Simulation summary

| Crystal | Theory | Remark | AR [fΩ m²] | Mean electron reflectance [%] | Ballistic Landauer conductance per unit area [×10¹⁵ S/m²] |
|---|---|---|---|---|---|
| Σ75 (7-51)[11-2] symmetric tilt grain boundary in rock-salt ZrN | LAK + Landauer transport | the same calculation in r2SCAN missed its lab check on pure metals' clean boundaries | 1.16 | 56.7 | 0.4898 |